Calculated properties

Calculations on an O atom (bonded to 3 In and 1 Zn; 3.38 Å from the defect) at an O vacancy (charge 0; the missing O was bonded to 1 In, 2 Ga and 1 Zn; nearest metals Ga at 1.5 Å, Ga at 1.7 Å, Zn at 2.2 Å, In at 2.4 Å and Ga at 3.5 Å) in amorphous InGaZnO4 with LAK on r²SCAN geometries (remark: such values missed their lab check; a learned potential made the glass) yield a ¹⁷O quadrupole coupling C_Q (eQV_zz/h) of 2.61 MHz.